With r2SCAN+U, we obtain for Co3OF5 [Amm2] a conduction-band density-of-states effective mass of 12 m₀, a 300 K effective density of conduction-band states NC of 1e+21 per cm³, an energy offset of the next same-spin conduction band of 0.14 eV, a ΔE from CBM to opposite-spin CBM of 2.19 eV, an effective mass of holes of 14 m₀ and a m*_DOS,h of 8.4 m₀. With r²SCAN, we obtain for Ti5Fe4Co [P4/mmm] a worst-axis resistivity scaling figure of merit ρ0 × λ of 16.3 ×10⁻¹⁶ Ω m² and a spin polarisation of the current of 23 %. With r²SCAN, we obtain for Y6Rh2Ag [Immm] an average volume per atom of 25.7 Å^3/atom. Calculations on HfCrMn [Imma] with r²SCAN (remark: metallic, and in good metals electrons carry most of the heat) yield a bulk-to-shear modulus ratio of 1.20, a speed of sound (longitudinal) of 4.52 km/s, a shear wave velocity of 2.84 km/s, a vm of 3.13 km/s, a TD of 370 K and a minimum lattice thermal conductivity κ_min of 0.90 W/m-K. With r²SCAN, we obtain for Mg3Rh3Ga [Cmmm] a Rh–Ga nearest-neighbor distance of 2.52 angstrom and a Mg–Rh nearest-neighbor distance of 2.63 angstrom. With r2SCAN+rVV10, we obtain for Sc4SnBiTe2 [P2/m] an elastic stiffness C46 of 17.9 GPa. With r²SCAN, we obtain for the 99Ru Mössbauer spectrum of Ca2RuH6 [Fm-3m] a Ru isomer shift relative to Ru metal of -0.14 mm/s and a nuclear quadrupole coupling constant of ruthenium of 0.00 mm/s. Calculations on LiMnF4·H2O [Pnma] with r2SCAN+U yield a band gap pressure coefficient of -61.5 meV/GPa, a computed dE_g/d ln V of 2.87 eV, a computed dE_g^dir/d ln V of 2.82 eV, a d(log moment)/d(log volume) of 0.05 and a bulk modulus (K) of 46.7 GPa. Calculations on CdAu2O4 [I41/a] with HSE yield a computed energy band gap of 2.97 eV. With r2SCAN shifted to the HSE06 gap, we obtain for CsLaPdO3 [C2/m] a refractive index extrapolated to infinite wavelength of 2.16, an ε∞ of 4.69, a real part of the complex refractive index at 589 nm of 2.27, a Δn (long-wavelength limit) of 0.259, a birefringence (λ = 589 nm) of 0.353 and a photon energy hν at the 1 per micron onset of direct absorption of 3.22 eV. With r2SCAN+U, we obtain for LaW9O28 [P6mm] a total spin moment (SOC included) of 1.17 μB per formula unit. Calculations on CaHf(PO4)2 [P-3m1] with r2SCAN shifted to the HSE06 gap yield a RI at 589 nm (polarization ⊥ c) of 1.70 and a nc(589 nm) of 1.74.